DFT results

T′-La2CuO4 (I4/mmm)
functional: optPBE-vdW
remark: doubtful: the average over energy may be far from the value at the Fermi level itself, and can even change the other way
DOS near EF (about ±0.4 eV): 0.266 states/eV per atom

Ca2Au2MgZn3Ga2 (C2)
functional: DFT (PBEsol)
ΔHf: -0.45 eV per atom

Sc2Rh3Ga (P-3m1)
functional: DFT (PBEsol)
bulk elastic modulus: 172 GPa

Co3Si, film with its surfaces parallel to the (100) planes, roughly 8 Å in thickness, outermost Co sites occupied by Ni
functional: HSE06 hybrid DFT
remark: doubtful
electron work function: 4.45 eV

CuAu-ordered CuInS2 (P-4m2), molybdenum atom occupying an indium lattice site (Mo_In), 1/8 substitution
functional: r2SCAN meta-GGA
net μ_spin per cell: 1 Bohr magnetons
maximum atom-resolved spin moment: 0.694 Bohr magnetons

NpAl4 (100) surface (Imma), 8.8 Å slab
functional: DFT (PBEsol)
remark: not the ground state
maximum atom-resolved spin moment: 3.709 Bohr magnetons

Zn15In (P-6m2), tin atom occupying a zinc lattice site (Sn_Zn) (site 3 of 5), 1/45 substitution
functional: DFT (PBEsol)
remark: doubtful
ΔE_sub: 0.87 eV

cubic SrFeO3, sulfur atom occupying an oxygen lattice site (S_O), 1/24 substitution
functional: r2SCAN meta-GGA
DOS near EF (about ±0.4 eV): 0.187 states/eV per atom
degree of spin polarisation around EF: 10.28 %
net μ_spin per cell: 31.55 Bohr magnetons
maximum atom-resolved spin moment: 3.330 Bohr magnetons

Ba2MgCu3Sb4 (C222), Au substituting for Cu (4-fold site), 1 in 9
functional: PET-MAD-S 1.6 (machine-learned potential)
ΔE_sub: -0.52 eV

Zn5S2SeTe2 (R3m), neutral Te vacancy (site 2 of 2), 40-atom cell, from the pure elements
functional: DFT (PBEsol)
ΔEf: 2.70 eV

ScCoC2 (P4/nmm), (100) surface, 15.0 Å film
functional: HSE06 hybrid DFT
electron work function: 3.81 eV

Sc4CoSb (010) surface (C2/c), 12.2 Å slab
functional: HSE06 hybrid DFT
computed energy band gap: 0.00 eV